First-principles data

| Crystal | Space group | Method | Result |
|---|---|---|---|
| CuTi₃N | Cmcm | r²SCAN | energy of formation -0.9 eV per atom |
| Bi₃RhSr | Pmn2₁ | r2SCAN+rVV10 | mean Bader charge (Sr) 1.39 e; mean Bader charge (Rh) -0.74 e; mean Bader charge (Bi) -0.22 e |